Computed values

Q: What does PBEsol ΔSCF on r2SCAN+rVV10 geometries give for a Hf atom (bonded to 4 Cl, and to 2 F of the surface) of intact adsorbed HfCl4 on amorphous HfO2 surface with F at an areal density of 6.7 atoms/nm² (coverage 0.84 per nm²) (remark: not checked against measurements; one small patch, and a learned potential made the glass; the surface is metastable, as it has a lower form; a bond of the surface opens; less sure for a transition metal in a compound)?
A: The hafnium 4f7/2 core-electron binding energy shift (ΔCEBE) from Hf bonded to 4 Cl in gaseous HfCl4 is -1.47 eV.